Calculated properties

Crystal  Space group  Theory  Remark  ΔHf [eV atom⁻¹]
Al2GeMn2Pb  P4mm, No. 99  MS2  doubtful: it includes the strain energy of another functional's geometry  0.00